Computed values

r²SCAN predicts that a Si atom occupying a Ga lattice site (Si(Ga)) in GaCu2AgS4 (#121) (1 in 4) has a near-Fermi-level density of states (DOS, window half-width ≈ 0.4 eV) of 0.603 states/eV per atom.

HSE06 predicts that a neutral Mg vacancy (V(Mg)) in AlAgAu4Mg2 (#166) (32-atom cell) has a near-Fermi-level density of states (DOS, window half-width ≈ 0.4 eV) of 0.217 states/eV per atom.

LDA predicts that a neutral Ni-on-Ge antisite (Ni(Ge)) (9-fold site) in Ni4Sc3Ge4 (#71) (33-atom cell) (remark: doubtful: the average over energy may be far from the value at the Fermi level itself, and can even change the other way) has a near-Fermi-level density of states (DOS, window half-width ≈ 0.4 eV) of 0.617 states/eV per atom.

LDA predicts that CaPtPdAl2 (P4/nmm) has a near-Fermi-level density of states (DOS, window half-width ≈ 0.4 eV) of 0.490 states/eV per atom.

r²SCAN predicts that an Al atom occupying a Pd lattice site (Al(Pd)) (11-fold site) in Pd2Si (#189) (5.56% Al) has a near-Fermi-level density of states (DOS, window half-width ≈ 0.4 eV) of 0.195 states/eV per atom.

HSE06 predicts that Zn2Cu5Au (#55) has a near-Fermi-level density of states (DOS, window half-width ≈ 0.4 eV) of 0.221 states/eV per atom.

PBEsol gives ZnCu2Pt6 (#69) a near-Fermi-level density of states (DOS, window half-width ≈ 0.4 eV) of 0.889 states/eV per atom.

PBEsol predicts that a neutral Ni-on-Ru antisite in Ru2CoNi (P-6m2) (36-atom cell) has a near-Fermi-level density of states (DOS, window half-width ≈ 0.4 eV) of 1.270 states/eV per atom, a spin polarization ratio near the Fermi energy of 6.11 % and a max. atomic spin moment ms of 1.134 Bohr magnetons.